## a-InGaZnO4 (cooling rate 270 K/ps), In atom (bonded to 6 O; 3.88 Å from the defect) at an O vacancy holding two H (charge 0; as two H on metals; the missing O was bonded to 2 Ga and 1 Zn; nearest metals Zn at 1.8 Å, Ga at 2.0 Å, Ga at 2.2 Å, In at 3.6 Å and Zn at 3.7 Å)
HSE06 on r2SCAN geometries results
remark: such values missed their lab check, which had only other elements; a learned potential made the glass; includes a lasting rearrangement of the glass
nuclear quadrupole interaction constant C_Q(¹¹⁵In): 154 MHz